Task: estimate the r2SCAN+rVV10 result for the reaction O-AlBr2* + H2O → O-AlBr(OH)* + HBr (co-reactant's ligand exchange; following O-H* + AlBr3 → O-AlBr2* + HBr; the grafted Al is bonded to one O and one OH of the surface) on α-cristobalite SiO2(101) surface with 4.9 single silanol groups/nm² (1.63 nm² supercell) (remark: the saddle covers only part of the step; so low a frequency is only rough).
Answer: lower bound on the magnitude of the TS imaginary frequency 88 cm⁻¹

Task: estimate the RPBE on r2SCAN geometries result for an In atom dissolved interstitially in amorphous Ru80P20 (largest interstitial voids as initial sites, relaxed, arithmetic mean over sites) (remark: the same calculation in r2SCAN missed its lab check; a learned potential made the glass; other atoms move most in some hops; single hops understate the barrier to diffusion).
Answer: smallest single-jump activation barrier 1.36 eV

Q: What does RPBE//rev-vdW-DF2 give for the surface reaction IrH(PF3)4(ads) → IrH(PF3)3(ads) + PF3(ads) on NH-covered Ir(111) (5.6 NH per nm²) (surface cell area 1.61 nm²) (remark: the layer has a lower arrangement that the search missed; the barrier may be too high, as the path starts above the reactants' lowest state; the layer rearranges into a higher form than its reference, and a lower one may exist; the search may have missed a lower arrangement of the layer; a lower path, on which other bonds change too, may exist; only an estimate, as no saddle converged)?
A: The E_TS relative to the gas-phase reactant is 2.29 eV.

Q: What does RPBE//rev-vdW-DF2 give for the reaction NiCl2* + Si* → NiCl* + SiCl* on Ni/Si-terminated NiSi(111) precovered with 2.6 Si per nm² (1.16 nm² cell) (remark: it may split as it lands)?
A: The ΔE‡ from the separately adsorbed reactants is 0.43 eV.

Q: What does PBEsol give for the band of the Mo-Cl stretch of Cl bonded to Mo and Ru (one mode per cell) at the reacting site after the step MoO2Cl2 → MoO2Cl* + Cl* on Ru(0001) with 0.25 ML of O in hcp hollows, (2×2) (cell area 1.0 nm²) (remark: such values missed their lab check in r2SCAN+rVV10; the product may have lower forms)?
A: The ν̃_harm is 320 cm⁻¹.

Q: What does r2SCAN ΔSCF give for a Ga atom (with a share of the trapped electrons; neighbours O at 1.84, 1.86 and 2.03 Å; nearest metal Ga at 2.37 Å; 1.58 Å from the defect) at an O vacancy (charge 0; the missing O was bonded to 3 Ga; nearest metals Ga at 1.6 Å, Ga at 1.7 Å, Zn at 3.4 Å, Zn at 3.4 Å and Ga at 3.5 Å) in amorphous Ga-Zn oxide (Ga:Zn = 2:1) (remark: not checked against measurements; a learned potential made the glass; includes a lasting rearrangement of the glass)?
A: The core-electron binding energy shift ΔCEBE of Ga 2p from the Ga mean in the defect-free film is -0.29 eV.

Task: estimate the rev-vdW-DF2 result for RuF adsorbed on Al/Ru-terminated RuAl(110) (remark: this method missed its lab check).
Answer: E_f [reference phases: Ru(s), HF(g), H2(g)] 0.43 eV

Task: estimate the r2SCAN + T-matrix and Boltzmann transport result for interstitial Al in wurtzite ZnO in P63mc (charge +3, no free-carrier scattering, 1e20 defects/cm³) (remark: this method missed its lab check on dopants that give free carriers; the defect's scattering is probably a little low; rough, as an atom is too loosely held to be harmonic; its structure depends on the supercell's size).
Answer: 300 K lattice thermal conductivity k_⊥c 19.8 W m⁻¹ K⁻¹ and phonon thermal conductivity parallel to the c-axis at T = 300 K 19.2 W m⁻¹ K⁻¹

Task: estimate the HSE06 result for interstitial Pt in GaAl7N8 in Cm (an ordered alloy) (remark: a lower state may be missing; not converged with the cell's size; this method missed its lab check on levels).
Answer: ZPL of the conduction-band-to-defect transition (initial charge state +1) 3.42 eV, Franck–Condon shift for electron capture at charge +1 1.12 eV, emission peak energy for radiative electron capture in charge state +1 2.30 eV and spectral width of the emission at T = 300 K (e⁻ capture, initial q = +1) 0.67 eV

Q: What does DD-r2SCAN give for substitutional platinum on the aluminum site (PtAl) in alpha-Al2O3 in R-3c (net magnetization 1 μB (q = 0), 2 μB (q = -1)) (remark: such barriers missed their lab check, and real ones can be far lower)?
A: The classical activation energy for electron capture at charge 0, from the CC diagram is 1.04 eV, the nonradiative electron capture barrier in the Marcus approximation, charge state 0 before capture is 1.11 eV and the non-radiative hole-capture barrier by Marcus theory, starting from charge state -1 is 1.96 eV.

Task: estimate the HSE06 result for substitutional lead on the aluminum site (PbAl) in ordered Ga0.5Al0.5Sb in P-4m2 (ordered alloy, chemical potentials referenced to the elemental phases) (remark: not checked against measurements).
Answer: ΔH_f (E_F = E_VBM + E_g/2) 1.34 eV, most stable charge state with the Fermi level at midgap 1 e, energy of formation for net charge +1 with the electron chemical potential at the VBM 0.79 eV and energy of formation for net charge 0 with the electron chemical potential at the VBM 1.78 eV

Q: What does ωB97X-D3(BJ) give for the reactant complex of the gas-phase oxidative addition Ru(acac)2(CO) + N2H4 → Ru(acac)2(NH2)2(CO) (singlet; acac: acetylacetonate)?
A: The scissile N–N bond distance is 1.43 angstrom, the Mayer index for the N–N bond that undergoes scission is 1.06, the ruthenium–nitrogen distance of the shorter bond formed during the reaction is 2.10 angstrom, the Mayer BO of the shorter Ru-N bond created by the reaction is 0.55, the r(Ru–N) for the longer of the bonds formed in the reaction is 3.00 angstrom and the ruthenium–nitrogen Mayer bond order for the longer bond formed during the reaction is 0.04.